DFT results

* amorphous SiO2 with 4.1 F per nm², etch step (*O)3SiF + H(g) → (*O)2SiHF + *O• (H• breaking the Si-O back bond, from the Si side), at a site where one Si atom starts bonded to F at 1.56, O at 1.61, O at 1.62, O at 1.63 Å, 1.45 nm² cell: transition-state theory on HSE06-D3(BJ)//r2SCAN+rVV10 with a ωB97M-V cluster correction (remark: r2SCAN+rVV10 missed its lab check on barriers; one patch of a glass that a learned potential made; one site of one small amorphous model; semilocal DFT tends to lower or remove radicals' barriers; the surface is metastable, as it has a lower form) log10 of the rate in s⁻¹ at which a free site reacts over the barrier with the gas at 1 Torr, 25 °C -43.0, log10 of the rate in s⁻¹ at which a free site reacts over the barrier with the gas at 1 Torr, 250 °C -22.3, log10 of the rate in s⁻¹ at which a free site reacts over the barrier with the gas at 1 Torr, 600 °C -11.3